An O atom (bonded to 2 In, 1 Ga and 1 Zn; 3.54 Å from the defect) at interstitial H (charge -1; as a hydroxyl; nearest metals Zn at 2.5 Å, Zn at 2.5 Å, Ga at 2.7 Å, In at 2.9 Å and Ga at 3.0 Å) in amorphous form of InGaZnO4 was studied in DFT-r2SCAN (remark: such values missed their lab check; a learned potential made the glass; it may ionize in a larger cell; metals trap two of the electrons, and in HSE06 such forms are almost never as stable as charge +1), where its ¹⁷O quadrupole coupling constant (C_Q) equals 1.60 MHz and its electric field gradient asymmetry parameter equals 0.55. Within DFT-r2SCAN, a free-standing (111) slab, 0.78 nm thick, of RuAl (ruthenium aluminide) (space group Pm-3m, No. 221) (9 atomic layers, both faces Al-terminated, with 6.5 H atoms/nm² adsorbed in an ordered layer on the top face, 300 K, current along [10-1]) (remark: not checked against measurements) is found to have a ballistic conductance per unit width of 5.79 G₀/nm, an area-normalized ballistic conductance of 0.579 ×10¹⁵ S/m², a ratio of ballistic conductance per cross-sectional area to that of the bulk of 0.425, a σ/σ_bulk in the constant relaxation time approximation with τ = τ_bulk of 0.279 and a ballistic conductance relative to the clean film along the same crystal direction of 1.17. Within transition-state theory on r²SCAN+rVV10, the reaction SiCl2(g) + H* → SiHCl2* (insertion in a surface bond) at a surface Si atom on Si(001)-(2×1):H at an in-plane strain of −1.5% (2.29 nm² cell) (remark: not checked against measurements) is found to have a lg(k/s⁻¹), adsorbed state → TS, at 800 °C of 10.0 and a lg(k/s⁻¹), adsorbed state → TS, at 1000 °C of 10.4. Within r²SCAN+rVV10, the etch step (*O)3SiF + SF4(g) → (*O)2SiF2 + *OSF3 (SF4 breaking the Si-O back bond) on low-cristobalite SiO2(101) carrying 4.9 single silanol (≡Si–OH) sites per nm² (1.63 nm² cell) is found to have a ZPE(TS) − ZPE(adsorbed reactant) of -0.01 eV, a ZPE correction to the transition-state energy relative to the separated reactants of 0.01 eV, a ΔZPE_ads (before reaction) of 0.02 eV and a change in zero-point energy from the separated reactants to the product of 0.03 eV. Within transition-state theory on rev-vdW-DF2//r²SCAN+rVV10, the reaction HfCl4 → HfCl3* + Cl* at a full inhibitor layer of 1-hexyne (bound by BuCCH → C6H9* + ½ H2; 5.4 per nm²) on clean W(110) surface (1.48 nm² cell, gas at 10 Pa) (remark: not checked against measurements; from a constrained structure, not a true saddle; other bonds change too; the inhibitors move aside, over an unknown barrier; the product can fall back, so it assumes a further step that takes 1 s; the top may be a constrained point on the way into the layer; with estimated vibrations) is found to have a log10(net TOF / s⁻¹) at 150 °C, without competing reactions of -30.6, a log10(net TOF / s⁻¹) at 250 °C, without competing reactions of -27.4 and a log10(net TOF / s⁻¹) at 350 °C, without competing reactions of -25.2. Within LAK on r²SCAN geometries, an In atom (neighbours O at 2.06, 2.12, 2.14 and 2.37 Å; nearest metal Zn at 2.80 Å; 1.93 Å from the defect) with the most spin in its sphere at an O vacancy holding one H (charge 0; as H on metal; the missing O was bonded to 2 Ga and 1 Zn; nearest metals In at 1.9 Å, Zn at 2.2 Å, Ga at 2.7 Å, In at 3.0 Å and Ga at 3.1 Å) in non-crystalline In–Ga–Zn oxide with [In]:[Ga]:[Zn] = 1:1:2 (remark: a learned potential made the glass; it may ionize in a larger cell; this form is never the stable one in HSE06) is found to have a s contribution to the local spin moment in the PAW sphere of 0.135 electrons, a p component of the local spin magnetization in the PAW sphere of 0.081 electrons and a d-projected spin population within the atomic PAW sphere of 0.004 electrons. P at the Σ17(410)[001] STGB in fcc Cu (one solute atom per 0.79 nm²) was studied in DFT-r2SCAN (remark: not checked against measurements), where its segregation energy to the free surface, referenced to a substitutional solute in bulk Cu, most favourable site on either fracture surface (negative favours segregation) equals -1.61 eV. the gas-phase ligand exchange NiCl2 + AlH3 → NiHCl + AlH2Cl was studied in r²SCAN-D4//ωB97X-D3(BJ) (remark: not checked against measurements), where its enthalpy of reaction at 298 K equals -8.3 kJ/mol. Within DLPNO-CCSD(T)/CBS//B3LYP-D4 plus ωB97M-V/SMD solvation with no outer waters and a literature proton hydration energy, the dissociation of [SeO2(OH)]⁻ into [SeO3]²⁻ and H⁺ in water (remark: the same calculation in ωB97M-V/SMD missed its lab check; the method's mean absolute error on like measurements is 4.4 log units) is found to have an ionisation constant pKa at 25 °C of 16.8. Within scalar-relativistic CCSD(T), a pair of neutral Mo and Xe atoms in vacuum (lowest electronic state found, classical scattering by the repulsive part of the potential, by centre-of-mass energy) (remark: not checked against measurements; less sure, as one determinant describes the pair poorly) is found to have a σm at 100 eV of 5.80 Å², a σm at 300 eV of 3.63 Å², a σm at 1000 eV of 1.96 Å² and a σm at 3000 eV of 1.06 Å². Within PBE0-D3(BJ)//ωB97X-D3(BJ), the electron-attachment-induced fragmentation of vapor-phase HNO into NH⁻ and neutral O (remark: not checked against measurements) is found to have a thermochemical reaction threshold ΔE(0 K) of 4.69 eV. a free-standing (210) film of 8 cation layers cut from antipolar orthorhombic (Pbca) HfO2 (indexed on a 10.0 × 5.2 × 5.0 Å cell, bare) was studied in r²SCAN+rVV10 (remark: not checked against measurements; the k-mesh can miss a band edge), where its ionisation energy I (mean of top and bottom faces) equals 5.91 eV, its electron affinity averaged over both surfaces equals 1.64 eV and its calculated Eg (counting any surface states) equals 4.27 eV.